Simulation summary

Task: estimate the ωB97M-V//ωB97X-D3(BJ) result for the gas-phase dissociation MgH(NMe2) → MgH + NMe2 (remark: not checked against measurements).
Answer: bond strength (BDE, 0 K) 2.96 eV

Q: What does CCSD(T)//ωB97X-D3(BJ) give for the gas-phase dissociation S(OH)(OEt) → S(OEt) + OH (remark: not checked against measurements)?
A: The bond strength (BDE, 0 K) is 3.10 eV.

Task: estimate the PBE0-D3(BJ)//ωB97X-D3(BJ) result for the gas-phase dissociation InMe2(SiH3) → InMe(SiH3) + CH3 (remark: not checked against measurements).
Answer: bond strength (BDE, 0 K) 2.56 eV

Task: estimate the ωB97M-V//ωB97X-D3(BJ) result for the gas-phase dissociation WCp2H → WCpH + Cp (remark: not checked against measurements).
Answer: bond strength (BDE, 0 K) 5.41 eV